Calculated properties

Formula	Symmetry	Functional	Result
Eu3Rh8B6	Fmmm	r²SCAN	interband contribution to ε2 at 0.5 eV 42; interband contribution to ε2 at 0.75 eV 34; interband contribution to ε2 at 1 eV 28; interband contribution to ε2 at 1.25 eV 27; interband contribution to ε2 at 1.5 eV 25; interband contribution to ε2 at 2 eV 18
SrPdGe2Si	I4mm	r²SCAN	interband contribution to ε2 at 3 eV 19; interband contribution to ε2 at 5 eV 7.0
Ba2Cu3ZnGe4	P-4m2	r²SCAN	interband contribution to ε2 at 3 eV 12; interband contribution to ε2 at 5 eV 7.3
BaSrRu2Si2	P4mm	r2SCAN+rVV10	interband contribution to ε2 at 3 eV 6.8; interband contribution to ε2 at 5 eV 5.0
LiPd2Tl	I4/mmm	r²SCAN	interband contribution to ε2 at 0.5 eV 13; interband contribution to ε2 at 0.75 eV 11; interband contribution to ε2 at 1 eV 25; interband contribution to ε2 at 1.25 eV 27; interband contribution to ε2 at 1.5 eV 16; interband contribution to ε2 at 2 eV 12
Sc2CuAu	Fm-3m	r²SCAN	interband contribution to ε2 at 3 eV 8.2; interband contribution to ε2 at 5 eV 8.1
ScMgPdAg	F-43m	r²SCAN	interband contribution to ε2 at 3 eV 7.2; interband contribution to ε2 at 5 eV 6.7
Hf4BiAsP2	P-6m2	r²SCAN	interband contribution to ε2 at 3 eV 15; interband contribution to ε2 at 5 eV 9.7
Zr3ZnAl3Ge2	P-62m	r²SCAN	interband contribution to ε2 at 3 eV 21; interband contribution to ε2 at 5 eV 11
Ba6Ag5	Immm	r²SCAN	interband contribution to ε2 at 0.5 eV 44; interband contribution to ε2 at 0.75 eV 26; interband contribution to ε2 at 1 eV 15; interband contribution to ε2 at 1.25 eV 11; interband contribution to ε2 at 1.5 eV 6.9; interband contribution to ε2 at 2 eV 3.3
Pd3AuBi8	R-3	r2SCAN+rVV10	interband contribution to ε2 at 3 eV 13; interband contribution to ε2 at 5 eV 4.8
NaPbBi	Cmc21	r2SCAN+rVV10	interband contribution to ε2 at 3 eV 16; interband contribution to ε2 at 5 eV 4.6
BaCu2As2	I4/mmm	r²SCAN	interband contribution to ε2 at 3 eV 7.4; interband contribution to ε2 at 5 eV 8.2
Hf2AgZn3	Fmmm	r²SCAN	interband contribution to ε2 at 3 eV 11; interband contribution to ε2 at 5 eV 10
Fe4Ni3	P6/mmm	r²SCAN	interband contribution to ε2 at 0.5 eV 53; interband contribution to ε2 at 0.75 eV 33; interband contribution to ε2 at 1 eV 29; interband contribution to ε2 at 1.25 eV 26; interband contribution to ε2 at 1.5 eV 31; interband contribution to ε2 at 2 eV 23
ScRhGa	P-62m	r²SCAN	interband contribution to ε2 at 3 eV 16; interband contribution to ε2 at 5 eV 8.3
YRh3As	I4mm	r²SCAN	interband contribution to ε2 at 3 eV 16; interband contribution to ε2 at 5 eV 6.3
W2Rh9Pt	P4/mmm	r²SCAN	interband contribution to ε2 at 0.5 eV 107; interband contribution to ε2 at 0.75 eV 94; interband contribution to ε2 at 1 eV 78; interband contribution to ε2 at 1.25 eV 66; interband contribution to ε2 at 1.5 eV 65; interband contribution to ε2 at 2 eV 45
Ba2MgAg3Bi4	P-4m2	r2SCAN+rVV10	interband contribution to ε2 at 0.5 eV 17; interband contribution to ε2 at 0.75 eV 11; interband contribution to ε2 at 1 eV 8.6; interband contribution to ε2 at 1.25 eV 6.1; interband contribution to ε2 at 1.5 eV 7.5; interband contribution to ε2 at 2 eV 17
SrNi4SbAs2	P4/mmm	r²SCAN	interband contribution to ε2 at 0.5 eV 40; interband contribution to ε2 at 0.75 eV 38; interband contribution to ε2 at 1 eV 39; interband contribution to ε2 at 1.25 eV 19; interband contribution to ε2 at 1.5 eV 16; interband contribution to ε2 at 2 eV 9.6
BaPd2SnP	P4/nmm	r²SCAN	interband contribution to ε2 at 3 eV 6.3; interband contribution to ε2 at 5 eV 7.3
Pd8Bi4S	Pmm2	r²SCAN	interband contribution to ε2 at 3 eV 13; interband contribution to ε2 at 5 eV 6.6
Ti5MnFe4	P4/mmm	r²SCAN	interband contribution to ε2 at 3 eV 32; interband contribution to ε2 at 5 eV 11
Pd5Cu3	Fmmm	r²SCAN	interband contribution to ε2 at 3 eV 9.7; interband contribution to ε2 at 5 eV 6.3